[N12] Lu2TaNbSe8 (C2): DOS near EF (about ±0.4 eV) = 0.144 states/eV per atom, formation energy referenced to the C2/c phases of LuNbSe₄ and LuTaSe₄ = -0.203 meV/atom
[HSE06 hybrid DFT] VGe₂ (vanadium digermanide) (P6₂22): DOS near EF (about ±0.4 eV) = 0.365 states/eV per atom
[optPBE-vdW] CdFrI₃ (Pm-3m): DOS near EF (about ±0.4 eV) = 0.680 states/eV per atom, G_Hill = 9.86 GPa, Hill-averaged Young's modulus = 25.43 GPa, C11 = 35.49 GPa, C12 = 12.55 GPa, C44 = 8.90 GPa
[rev-vdW-DF2] Sc2TaNbSe8 (C2): DOS near EF (about ±0.4 eV) = 0.148 states/eV per atom
[DFT-LDA] GaIn₅S₈ (I-4), +2% [110] uniaxial strain, lateral dimensions fixed: DOS near EF (about ±0.4 eV) = 0.265 states/eV per atom
[AM05] MnCa₂N₂ (C2/m) (remark: not the ground state): DOS near EF (about ±0.4 eV) = 0.540 states/eV per atom, DOS spin polarization near EF = 33.26 %, maximum spin magnetic moment on a single atom = 0.831 Bohr magnetons
[vdW-DF-cx] Al₆InSb₃As₄ (C2/m), at p = 8 GPa: DOS near EF (about ±0.4 eV) = 0.342 states/eV per atom
[DFT-LDA] CrMo₂TaN₂ (P4mm): DOS near EF (about ±0.4 eV) = 0.519 states/eV per atom, DOS spin polarization near EF = 22.96 %, maximum spin magnetic moment on a single atom = 2.022 Bohr magnetons
[HSE06 hybrid DFT] InCu₂ (C2/c): DOS near EF (about ±0.4 eV) = 0.241 states/eV per atom, largest normal-mode wavenumber at the simulation cell's Brillouin-zone center = 200.9 cm^-1
[BEEF-vdW] Ba4Pd4Te3Se (Imm2), +3% biaxial strain in the (010) plane, other dimensions held: DOS near EF (about ±0.4 eV) = 0.059 states/eV per atom
[r2SCAN meta-GGA] rock-salt VN (Fm-3m): DOS near EF (about ±0.4 eV) = 0.843 states/eV per atom, largest normal-mode wavenumber at the simulation cell's Brillouin-zone center = 545.6 cm^-1
[r2SCAN meta-GGA] Nb₂SrBaO₆ (Fm-3m): DOS near EF (about ±0.4 eV) = 0.250 states/eV per atom, largest normal-mode wavenumber at the simulation cell's Brillouin-zone center = 716.9 cm^-1
[DFT (PBEsol)] Cr8AlIn (P-1) (remark: not the ground state; doubtful: it relaxed to a cell whose proportions differ from the given one's by over 8%): DOS near EF (about ±0.4 eV) = 0.719 states/eV per atom, G_Hill = 108.2 GPa, Hill-averaged Young's modulus = 279.9 GPa, largest normal-mode wavenumber at the simulation cell's Brillouin-zone center = 370.1 cm^-1, formation energy referenced to the I4/m phases of Cr₄Al and Cr₄In = 14.39 meV/atom, Poisson's ratio (Voigt–Reuss–Hill average) = 0.293
[PBEsol+SOC] Hf2ZrTiN2 (Amm2): DOS near EF (about ±0.4 eV) = 0.487 states/eV per atom
[HISS] MoHf₂C₃ (C2/m): DOS near EF (about ±0.4 eV) = 0.155 states/eV per atom
[DFT (PBEsol)] Sc3HfAl2Rh6 (Immm): DOS near EF (about ±0.4 eV) = 0.403 states/eV per atom, G_Hill = 65.78 GPa, Hill-averaged Young's modulus = 175.7 GPa, largest normal-mode wavenumber at the simulation cell's Brillouin-zone center = 303.5 cm^-1, formation energy referenced to the Fm-3m phases of ScHfRh₂ and ScAlRh₂ = 11.27 meV/atom, Poisson's ratio (Voigt–Reuss–Hill average) = 0.336